DFT results

transition-state theory on HSE06-D3(BJ)//r2SCAN+rVV10 gives the reaction Ge-H* + BuSH → Ge-SBu* + H2 (BuSH = butanethiol) on Si0.5Ge0.5(100), with OH on each dimer's Si and H on its Ge, on alternate sides of the row (1.22 nm² cell, gas at 10 Pa) (remark: r2SCAN+rVV10 missed its lab check on sticking probabilities; one random arrangement of the alloy; with estimated vibrations) a log10 of the net rate per site in s⁻¹ at 150 °C, for this reaction in the absence of competing ones of -13.1, a log10 of the net rate per site in s⁻¹ at 250 °C, for this reaction in the absence of competing ones of -10.8, a log10 of the net rate per site in s⁻¹ at 350 °C, for this reaction in the absence of competing ones of -9.2 and a log10 of the net rate per site in s⁻¹ at 450 °C, for this reaction in the absence of competing ones of -8.1.
optB88-vdW//r2SCAN+rVV10 predicts that the reaction [C4H9O3P]H* + HfCl4 → [C4H9O3P]HfCl3* + HCl at a full inhibitor layer of butylphosphonic acid (bound by BuPO3H2 + OH* → PC4H10O3* + H2O; 3.4 per nm²) on amorphous MoO3 with 4.1 OH per nm² (a model of molybdenum's native oxide) (1.46 nm² cell) (remark: not checked against measurements; from a constrained structure, not a true saddle; one patch of a glass that a learned potential made) has a transition-state energy referenced to the reactants at infinite separation of -1.10 eV.
HSE06 hybrid DFT predicts that interstitial Ti in β-Si3N4 in P63/m (remark: a lower state may be missing; this method missed its lab check on levels) has a no-phonon line energy for electron trapping by the defect in charge state +2 of 2.98 eV, a lattice reorganization energy λ (e⁻ capture, initial q = +2) of 0.51 eV, an average phonon energy for electron capture in charge state +2 of 93 meV, a Huang–Rhys factor S (lower bound, electron capture, q = +2) of 5.5, a classical energy barrier to non-radiative electron capture by the defect in charge state +2 of 2.95 eV and a luminescence band maximum for radiative capture of an electron by the defect with charge +2 of 2.46 eV.
RPBE//rev-vdW-DF2 gives the reaction MoOF4* + B* → MoOF3* + BF* on the Mo(110) surface (remark: this method puts whole depositions too far uphill) a ΔE of reaction with adsorbates at infinite separation of -1.35 eV.
HSE06 hybrid DFT gives O_i defect in amorphous In-Zn oxide, cation ratio In:Zn = 1:3 (at a site where it rests at charge 0 as a peroxide ion, with O bonded to Zn at 1.94 Å, In at 2.17 Å, and O bonded to Zn at 1.98 Å, In at 2.24 Å, In at 2.63 Å) (remark: a learned potential made the glass; not checked against measurements, and a related check on crystals missed; a single hole may be bound too weakly; one site in one model) a (0/−1) charge transition level below the CBM of 0.18 eV and a (0/−1) charge transition level above the VBM of 1.95 eV.
RPBE on r2SCAN geometries predicts that W migration by the vacancy mechanism in TaN in P-6m2 (on Ta's site, paired with a vacancy of Ta) (remark: not checked against measurements; activation energies built on it missed their lab check) has a migration barrier E_m (∥ [001]) of 3.67 eV, an upper-bound activation energy for migration in three dimensions of 3.84 eV and a maximum saddle-point energy of the dopant-moving jumps, with the lowest dopant–vacancy pair as zero of 1.82 eV.
rev-vdW-DF2 gives the reaction Ru(C6H6)(tmm)(g) + 4 (CH3)2NNH2(g) → Ru(s) + C6H6(g) + 4 CH3NCH2(g) + 4 HCN(g) + 7 H2(g) (tmm: trimethylenemethane) (remark: this method missed its lab check, putting depositions too far uphill) an electronic energy of reaction of 5.81 eV, a Δ_rG at 200 °C, p_i = 1 bar for every gas of -3.78 eV, a Δ_rG at 300 °C, p_i = 1 bar for every gas of -5.37 eV and a Δ_rG at 400 °C, p_i = 1 bar for every gas of -6.97 eV.
r2SCAN + T-matrix and Boltzmann transport gives F on Sb's site in zinc-blende GaSb in F-43m (neutral, F relaxed off the site, like an interstitial beside a vacancy, 1e20 defects/cm³) (remark: this method missed its lab check) a lattice thermal conductivity κ_L at 300 K for a boundary mean free path of 20 nm of 2.89 W m⁻¹ K⁻¹, a lattice thermal conductivity κ_L at 300 K for a boundary mean free path of 100 nm of 4.94 W m⁻¹ K⁻¹ and a lattice thermal conductivity κ_L at 300 K for a boundary mean free path of 1000 nm of 8.24 W m⁻¹ K⁻¹.